Compound & Space group & Functional & Remark & Transverse elastic wave velocity in the polycrystal [km s⁻¹] & θ$_D$ from elastic constants [K] \\
\hline
Zr8CuRuRh2 & I4/mmm & PET-OMAD-S (machine-learned potential) & - & 2.482 & 312.5 \\
Fe$_3$GaPb$_2$ & P6/mmm, no. 191 & PBEsol & - & 2.134 & 273.7 \\
LaY3Sc4Sb4 & I4mm & SevenNet-l3i5 (machine-learned potential) & - & 2.166 & 242.0 \\
ScYAl2N4 & P2/m & PBEsol & - & 5.242 & 790.0 \\
AgIn3Ga2S4Se4 & P-4 & PET-OMat-S (machine-learned potential) & - & 1.848 & 204.9 \\
BaSrMgAs2 & Cm & MACE-MPA-0 (machine-learned potential) & - & 2.198 & 231.3 \\
Mg$_3$ZnCl$_8$ & C2, no. 5 & r²SCAN & doubtful: it relaxed to a cell whose proportions differ from the given one's by over 8% & 1.434 & 155.6 \\
Y$_3$ZnCd$_2$In$_6$ & C2/m, no. 12 & MACE-MPA-0 (machine-learned potential) & - & 2.163 & 247.3 \\
Sr$_2$PdPtSn$_6$ & Amm2, no. 38 & PET-MAD-S 1.6 (machine-learned potential) & - & 1.525 & 172.0 \\
BaSrCa$_3$O$_5$ & Cm, no. 8 & PBEsol & - & 3.580 & 473.5 \\
InGaMgO$_4$ & Imma, no. 74 & PBEsol & - & 3.471 & 510.2 \\
Na$_2$Hf$_3$ZrN$_6$ & Cm, no. 8 & MACE-MPA-0 (machine-learned potential) & - & 3.062 & 432.4 \\